{"formula": "InGaZnO4 in a low-density amorphous state at 5.53 g/cm³", "case": "O atom (bonded to 2 Ga and 1 Zn; 3.28 Å from the defect) at interstitial H (charge -1; as H on metal; nearest metals Zn at 1.6 Å, Zn at 1.7 Å, Zn at 2.5 Å, Zn at 2.9 Å and Zn at 3.1 Å)", "xc": "DFT (r2SCAN)", "remark": "such values missed their lab check; a learned potential made the glass; usually not the lowest form at this charge; includes a lasting rearrangement of the glass", "NQCC C_Q for ¹⁷O [MHz]": 4.96, "quadrupole asymmetry parameter η": 0.36}